{"formula": "MoO2F2", "sg": "Cmcm", "xc": "r2SCAN+rVV10", "bulk over shear modulus": 1.30, "longitudinal sound speed [km/s]": 4.34, "transverse sound speed [km/s]": 2.67, "mean sound speed [km/s]": 2.95, "Debye temperature [K]": 377, "minimum lattice thermal conductivity [W/(m K)]": 0.99}
{"formula": "F5KNaTl", "sg": "#15", "xc": "r2SCAN", "electron density of states mass [m_e]": 0.84, "effective density of conduction states at 300 K [per cm³]": 1.9e+19, "distance to the next conduction band [eV]": 1.49, "hole mass [m_e]": 7.8, "hole density of states mass [m_e]": 13, "effective density of valence states at 300 K [per cm³]": 1.2e+21}
{"formula": "La8PSb3Te4", "sg": "#166", "xc": "r2SCAN+rVV10", "plasma frequency [eV]": 3.13, "rms Fermi velocity [×10⁵ m/s]": 5.30, "resistivity times mean free path [×10⁻¹⁶ Ω m²]": 28.2, "lowest plasma frequency [eV]": 2.99, "highest plasma frequency [eV]": 3.20, "resistivity times mean free path along best axis [×10⁻¹⁶ Ω m²]": 27.2}
{"formula": "Al5RuZr", "sg": "#123", "xc": "r2SCAN", "mean Bader charge (Zr) [e]": 1.03, "mean Bader charge (Ru) [e]": -4.69, "mean Bader charge (Al) [e]": 0.73}
{"formula": "K3PaPu2Se6", "sg": "#12", "xc": "r2SCAN+rVV10", "states at the Fermi level [per eV per atom]": 0.77}
{"formula": "Ca2MgSn3Te6", "sg": "#12", "xc": "r2SCAN+rVV10", "hole mass (along b) [m_e]": 0.26, "hole mass (at 4° from c) [m_e]": 0.29, "hole mass (at 4° from the normal to the bc plane) [m_e]": 0.34}
{"formula": "BaRh2Sn2", "sg": "#129", "xc": "r2SCAN", "states at Fermi level with spin-orbit coupling [per eV per atom]": 0.66}
{"formula": "t-BaF4Sn", "xc": "r2SCAN+rVV10", "distance to the next valence band [eV]": 0.19}